First-principles data

TiTe2 in P63mc, on the lattice of ZrTe2
functional: PBEsol+DMFT
largest paramagnetic-state d-shell local moment at long times: 0.121 μ_B
largest instantaneous d-shell moment m_inst: 1.502 μ_B
quasiparticle mass enhancement 1/Z: 1.172